Computed values

PBEsol predicts that magnesium boron nitride in P4/mmm (+1.5% (100) biaxial strain) has an energy relative to the unstrained structure of 4.471 meV atom⁻¹ and an average in-plane normal stress (+ tensile, − compressive) of 4.546 GPa.
rev-vdW-DF2 gives ordered BiSbS0.5Te2.5 in P2/m (+0.5% (001) biaxial strain) an energy relative to the unstrained structure of 0.328 meV atom⁻¹ and an average in-plane normal stress (+ tensile, − compressive) of 0.328 GPa.
PBEsol gives NpH3 in P-3m1 (+3.6% biaxial strain in the (0001) plane) (remark: doubtful) an energy relative to the unstrained structure of 15.55 meV atom⁻¹.
rVV10 predicts that indium nitride in F-43m (+2.25% [110]/[001] shear strain) has an energy relative to the unstrained structure of 1.898 meV atom⁻¹ and a shear stress of 1.680 GPa.
PET-MAD-S 1.6 (machine-learned potential) gives La3Cu in Pnma (+1.5% (001) biaxial strain) an energy relative to the unstrained structure of 1.943 meV atom⁻¹ and an average in-plane normal stress (+ tensile, − compressive) of 0.692 GPa.
PET-OMat-S (machine-learned potential) gives PuIn2 in Cmmm (+2.25% biaxial strain parallel to (100), zero out-of-plane strain) (remark: not the ground state) an energy relative to the unstrained structure of 7.669 meV atom⁻¹ and an average in-plane normal stress (+ tensile, − compressive) of 2.014 GPa.
MACE-MPA-0 (machine-learned potential) predicts that Cs2LiYI6 in Fm-3m (+2% uniaxial strain along [110]) has an energy relative to the unstrained structure of 0.696 meV atom⁻¹ and a uniaxial stress (tension positive) of 0.237 GPa.
r²SCAN gives Sc4TiCd5 in P4/mmm (+1% (110) biaxial strain) (remark: doubtful) an energy relative to the unstrained structure of 2.201 meV atom⁻¹ and an average in-plane normal stress (+ tensile, − compressive) of 1.594 GPa.